First-principles data

compound & system & functional & remark & conduction band minimum below the vacuum level [eV] \\
\hline
ordered W0.5Mo0.5S2 & free-standing 2D crystal & PBE & - & 4.1 \\
MgMnBr4 & free-standing 2D crystal & r2SCAN & - & 3.7 \\
ordered SnS0.5Se0.25Te0.25 & free-standing 2D crystal & SCAN & doubtful: it relaxed to a cell whose proportions differ from the given one's by over 8% & 3.3 \\
BiInSe2Te & free-standing 2D crystal, +0.5% equibiaxial in-plane strain & PBE & doubtful & 4.5 \\
ordered W0.5Mo0.5SSe & free-standing 2D crystal, +1.6% equibiaxial in-plane strain & PBE & doubtful & 4.0 \\
Hf2SSe3 & sheet & HSE06 & - & 4.9 \\
Sn2PtS2Se4 & free-standing 2D crystal & PBEsol & - & 4.7 \\
ordered Zr0.25Ti0.75S2 & free-standing 2D crystal & HSE06 & - & 5.5 \\
PbO & sheet, on the lattice of SnO & HSE06 & - & 1.6 \\
Sb2Se2Te & free-standing 2D crystal, +3% equibiaxial in-plane strain & PBE & doubtful & 5.3 \\
InGe2SbS5 & free-standing 2D crystal, +1.2% equibiaxial in-plane strain & HSE06@PBE & doubtful & 4.6 \\
Bi2Ga2As3Br3 & free-standing 2D crystal, lattice fixed to that of Bi2In2As3Br3 & HSE06@PBE & doubtful & 4.9 \\
indium sulfide & free-standing 2D crystal & PBE & - & 5.8 \\
HfSSe & free-standing 2D crystal & r2SCAN & doubtful & 4.9 \\
TiSSe & sheet, on the lattice of HfSSe & rSCAN & doubtful & 5.5 \\
GeSb2SeTe3 & free-standing 2D crystal & PBE0@PBE & doubtful & 4.6 \\
ordered GaSe0.5S0.5 & free-standing 2D crystal & PBE+D3(BJ) & doubtful & 3.9 \\
Hf2N2ClBr & sheet & PBE & doubtful & 4.4 \\
ScGe2SbS5 & free-standing 2D crystal, uniaxial strain εxx = +2%, x ∥ shortest lattice vector & PBE & doubtful & 5.6 \\
Mo2Se3Te & sheet & PBE & doubtful & 4.1 \\
ordered MoS0.5Se1.5 & free-standing 2D crystal & PBE0@PBE & doubtful & 3.5 \\
VReSe2S2 & free-standing 2D crystal, uniaxial strain of -0.5% in the sheet plane, transverse to the shortest primitive vector & PBE & doubtful & 4.3 \\
HfSn2SSe5 & free-standing 2D crystal, -0.75% equibiaxial in-plane strain & PBEsol & - & 5.5 \\
SnSSe & sheet & PBEsol & doubtful & 5.1 \\
tungsten ditelluride & free-standing 2D crystal & HSE06@PBE & doubtful: the step to a band edge, which was taken from another method's bands, may not hold here & 3.2 \\
tin monosulfide & free-standing 2D crystal & r2SCAN & - & 3.1 \\
HfSeO & free-standing 2D crystal, +2% equibiaxial in-plane strain & HSE06@PBE & doubtful & 1.8 \\
CuTe2Cl & free-standing 2D crystal, +1.2% equibiaxial in-plane strain & PBEsol & - & 4.2 \\
germanium monosulfide & free-standing 2D crystal & optB88-vdW & doubtful: it relaxed to a cell whose proportions differ from the given one's by over 8% & 3.5 \\
tin dioxide & free-standing 2D crystal & LDA & - & 6.2 \\
sodium tetrachlorobismuthate & free-standing 2D crystal, +1% equibiaxial in-plane strain & LAK & - & 4.5 \\
BiSbSe3 & free-standing 2D crystal, uniaxial strain εxx = +2%, x ∥ shortest lattice vector & PBEsol & - & 5.1 \\